AsPS3 (space group P1) by HSE => calculated band gap 2.27 eV